Q: What does HSE06 + spin-orbit coupling give for monoclinic Ba2ZnBiP in P21/m?
A: The undoped Seebeck coefficient (300 K) is 561 μV/K.

Task: estimate the r²SCAN + spin-orbit coupling result for orthorhombic CaYCuTe2Se in Cmcm (remark: The undoped crystal's own electrons and holes change the coefficient by 10 μV/K or more up to 10¹⁹ per cm³ at 900 K, and the second set's often at heavier doping and lower temperature too. Those values hang on the gap, and on giving electrons and holes the same relaxation time. r2SCAN usually makes a gap too narrow. HSE06 gives these bands a gap of 1.01 eV).
Answer: undoped Seebeck coefficient (c, 300 K) 519 μV/K

Q: What does r²SCAN + spin-orbit coupling give for tetragonal LaYCu2O2S2 in P4mm?
A: The undoped Seebeck coefficient (a, 900 K) is -594 μV/K and the undoped Seebeck coefficient (c, 900 K) is -806 μV/K.

Q: What does r²SCAN + spin-orbit coupling give for hexagonal WS2 in P-6m2 (remark: The undoped crystal's own electrons and holes change the coefficient by 10 μV/K or more up to 10¹⁸ per cm³ at 900 K, and the second set's often at heavier doping and lower temperature too. Those values hang on the gap, and on giving electrons and holes the same relaxation time. r2SCAN usually makes a gap too narrow. HSE06 gives these bands a gap of 1.59 eV)?
A: The undoped Seebeck coefficient (a, 600 K) is -169 μV/K, the undoped Seebeck coefficient (c, 600 K) is -267 μV/K and the undoped Seebeck coefficient (c, 900 K) is -161 μV/K.